SrRh3Ga2 (P6/mmm)
functional: DFT-r2SCAN
min. optical phonon freq. (Γ point): 59 cm⁻¹
maximum zone-center phonon frequency without the nonanalytic correction: 274 cm⁻¹

rock-salt LaTe (Fm-3m)
functional: DFT-r2SCAN
min. optical phonon freq. (Γ point): 148 cm⁻¹
maximum zone-center phonon frequency without the nonanalytic correction: 148 cm⁻¹

LiSrVO<sub>4</sub> (Cc)
functional: r2SCAN+rVV10
min. optical phonon freq. (Γ point): 95 cm⁻¹
highest zone-centre phonon wavenumber with the longitudinal-optical (LO) correction: 924 cm⁻¹

KNa<sub>2</sub>Cu<sub>3</sub>Te<sub>3</sub> (P-6m2)
functional: r2SCAN+rVV10
min. optical phonon freq. (Γ point): 36 cm⁻¹
highest zone-centre phonon wavenumber with the longitudinal-optical (LO) correction: 203 cm⁻¹

Li<sub>2</sub>Ba<sub>3</sub>C<sub>6</sub>S<sub>4</sub> (R-3m)
functional: r2SCAN+rVV10
min. optical phonon freq. (Γ point): -18 cm⁻¹
maximum zone-center phonon frequency without the nonanalytic correction: 1580 cm⁻¹

Na<sub>3</sub>LaBr<sub>6</sub> (R3)
functional: r2SCAN+rVV10
min. optical phonon freq. (Γ point): 46 cm⁻¹
highest zone-centre phonon wavenumber with the longitudinal-optical (LO) correction: 211 cm⁻¹

AgCl<sub>2</sub> (Pnnm)
functional: DFT-r2SCAN
min. optical phonon freq. (Γ point): 39 cm⁻¹
maximum zone-center phonon frequency without the nonanalytic correction: 256 cm⁻¹

ordered In<sub>0.75</sub>Ga<sub>0.25</sub>Br (Pmm2)
functional: r2SCAN+rVV10
min. optical phonon freq. (Γ point): -30 cm⁻¹
highest zone-centre phonon wavenumber with the longitudinal-optical (LO) correction: 160 cm⁻¹